DFT results

cyclo[C(CHCH)CH(O)CHCHCHCH](ads) on Ru(10-15) / RPBE//rev-vdW-DF2 (remark: the same calculation in rev-vdW-DF2 missed its lab check) / ΔE_form with CH4, H2O and H2 gases as the energy reference 9.93 eV
SiF on O-precovered Mo(110) (10.7 O/nm²), surface cell area 1.12 nm² / rev-vdW-DF2 (remark: this method missed its lab check on clean surfaces; the layer has a lower arrangement that the search missed) / ΔE_form with HF, SiH4 and H2 gases as the energy reference -2.05 eV / change in adsorption energy relative to the clean surface (positive = weaker binding) 0.61 eV